Calculated properties

Rb2CrO4 in #62; r²SCAN+U; formation energy: -2.1 eV per atom [expt.: formation enthalpy = -1411 kJ/mol (orthorhombic, 298 K)]
Cd4Ti8N7 in #164; r2SCAN; formation energy: -1.5 eV per atom
Pb2Al3O6 in #15; r2SCAN; formation energy: -2.5 eV per atom
TbLu3Br6 in #10; r²SCAN+rVV10; formation energy: -1.7 eV per atom
Mo36N19 in Cm; r2SCAN; formation energy: -0.4 eV per atom
Cu2B2SeS3 in C2; r²SCAN+rVV10; formation energy: -0.4 eV per atom
SnBi in #194; r²SCAN+rVV10; formation energy: 0.1 eV per atom
Ba2BiScO6 in #225; r²SCAN+rVV10; formation energy: -2.8 eV per atom
Na3Sc8Zr3S16 in #160; r2SCAN; formation energy: -2.0 eV per atom
Pb2As2O7 in #74; r2SCAN; formation energy: -1.2 eV per atom
LuYSeS in #160; PBEsol; formation energy: -1.9 eV per atom
Sr2CaZn2 in I4/mmm; r2SCAN; formation energy: -0.2 eV per atom
CuMgScS3 in #160; r2SCAN; formation energy: -1.5 eV per atom
Na8Ba3SrMg4(PO4)8 in P-1; r2SCAN; formation energy: -2.8 eV per atom
AgHfTi2S6 in #162; r2SCAN; formation energy: -1.4 eV per atom
BeGa2O4 in Fd-3m; r2SCAN; formation energy: -2.2 eV per atom
Ni13Pd2Al4Si in #83; r2SCAN; formation energy: -0.4 eV per atom
inverse Heusler Fe2CoGe; r2SCAN; formation energy: -0.1 eV per atom
BeGe2Si28N40 in #6; r2SCAN; formation energy: -1.2 eV per atom
Ag12Ti5SnS18 in #143; r²SCAN+rVV10; formation energy: -0.7 eV per atom
SrYTe2 in R-3m; r2SCAN; formation energy: -1.8 eV per atom
BaPr2Lu2O7 in #36; r²SCAN+rVV10; formation energy: -3.6 eV per atom
CsLiO in P21/c; optB86b-vdW; formation energy: -1.6 eV per atom
LiFeO2 in #227; HSE06; formation energy: -1.9 eV per atom [expt.: LiFeO2 (cubic, Fm-3m): formation enthalpy = -769 kJ/mol (298 K)]